DFT results

At the HSE03 level, La4Zn2In (space group R-3m) shows a density of states within about 0.2 eV of the Fermi level of 0.916 states/eV per atom.

At the rev-vdW-DF2 level, La3Ag4Sn2Ge2 (space group C2/m) shows a density of states within about 0.4 eV of the Fermi level of 0.292 states/eV per atom.

At the TASK level, a neutral Y interstitial in Y3Sc4N7 (space group R-3m) (42-atom cell) shows a calculated widest gap near the Fermi level of 0.916 eV and a calculated gap between filled and empty levels of 0.000 eV.

At the r²SCAN level, In₅GaNP₄As (space group R3, rhombohedral) shows a density of 5.108 g/cm³, a mean distance to the nearest neighbour of 2.323 Å, a lattice constant a of 6.979 Å, a lattice constant c of 19.81 Å, a mean distance from In to its nearest neighbour of 2.270 Å and a mean distance from Ga to its nearest neighbour of 2.340 Å.

According to DFT-LDA, a (010) slab of IrIn (space group C2/m, monoclinic) (8.9 Å film) has a density of states within about 0.2 eV of the Fermi level of 0.749 states/eV per atom.

At the r²SCAN level, Re substituting for S in beta-GaS (space group P63/mmc) (1 in 16) shows a net spin moment of the cell of 3 μB and a largest spin moment on one atom of 2.341 μB.

According to r2SCAN+D3(BJ), a nanosheet of CdI₂ (space group R-3m, rhombohedral) (4 layers) has an electron affinity of 3.81 eV.

According to GGA-PBEsol, a neutral In vacancy (next to 3 As and 1 S) in In5As3S3 (space group Pm) (33-atom cell, from the pure elements) has a formation energy of 3.09 eV.